LDA run on Pt2GeSi (Pmn2_1) finished: DOS within ~0.2 eV of E_F = 0.231 states/eV per atom
PBEsol run on TlGaSe2 (I222), under uniaxial strain of +3% in the [010] direction finished: calculated direct band gap = 0.490 eV
PBEsol run on LaYO3 (P-3m1), -0.5% isotropic strain within the (10-10) plane (remark: without LO-TO splitting) finished: highest Γ-point phonon frequency = 546 1/cm
PBE+rVV10L run on TiHfSe4 (Imma) finished: V/N = 23.7 Å³/atom
LDA run on LaFeO3 (R-3c), spins ferromagnetic finished: magnetization M = 0.64 Bohr magnetons per atom; vs measured: LaFeO3 (orthorhombic perovskite, Pnma): saturation moment per atom 0.0088 μB (single crystal, in a saturating field, weak ferromagnetic moment of canted antiferromagnet, bulk)
PBE run on YNdO3 (P3m1), 4 GPa (remark: doubtful: the run may have ended in a false, metastable or unconverged electronic or spin state) finished: maximum atom-resolved spin moment = 2.793 μB
PBEsol run on TiPBr, sheet, +3% uniaxial strain in its plane, at right angles to a shortest lattice vector, other dimensions held finished: calculated energy gap = 0.00 eV
PBEsol run on MgCdZn8Se10 (P3m1), -1.5% isotropic strain within the (10-10) plane finished: V/N = 22.9 Å³/atom
PBE+U run on SrPbTi2O6 (P4mm) (remark: doubtful) finished: electron band mass = 0.73 m₀
PBEsol run on Cd4SSeTe2 (Pm) finished: G_VRH = 14.25 GPa, Hill Young's modulus E_H = 38.84 GPa, ν (Hill average) = 0.363, v_L (polycrystal) = 3.436 km s⁻¹, polycrystalline transverse sound velocity = 1.595 km s⁻¹, elastic Debye temperature θ_D = 171.7 K
PBEsol run on SiGe (Imm2), -0.5% isotropic strain within the (001) plane finished: E_strain = 0.531 meV per atom, average in-plane stress (tensile positive) = -0.750 GPa
MACE-MPA-0 (machine-learned potential) run on HfWO4 (P4/mmm), under uniaxial strain of +0.75% in the [001] direction finished: V/N = 10.9 Å³/atom